crystal; system; method; remark; E_TS(covered) − E_TS(clean), both relative to the gas phase [eV]
splitting of surface-bound H2O2 into 2 surface-bound OH fragments on the (111) face of rhodium already carrying 9.9 CO per square nanometer; 1.01 nm² cell; rev-vdW-DF2; "this method missed its lab check on clean surfaces' barriers; the clean surface's value is doubtful"; 0.06
the reaction CH3OH* → CH3O* + H* on Ru(10-15) precovered with 1.2 dmpd per nm²; 1.69 nm² cell, dmpd: 2,4-dimethylpentadienyl; rev-vdW-DF2; "this method missed its lab check on clean surfaces' barriers; the clean surface's cell may differ in width"; 0.10
the reaction NH3* → NH2* + H* on Ir(111) precovered with 1.2 (Cp) per nm²; 1.61 nm² cell; r2SCAN+rVV10//rev-vdW-DF2; "the same calculation in rev-vdW-DF2 missed its lab check on clean surfaces' barriers; the clean surface's cell may differ in width"; 0.20